{"compound": "BN", "space_group": "F-43m, cubic", "system": "H interstitial defect, charge state +1", "method": "HSE06", "remark": "from a small supercell, whose images affect the defect strongly; rough, as an atom is too loosely held to be harmonic", "spring constant for stretching between hydrogen and the closest nitrogen atom [eV/Å²]": 37.3, "spring constant for stretching between hydrogen and the closest boron atom [eV/Å²]": 6.6, "H–N stretching force constant for the 2nd nearest N atom [eV/Å²]": 2.2, "H–B stretching force constant for the 2nd to 3rd nearest B atoms [eV/Å²]": 4.0}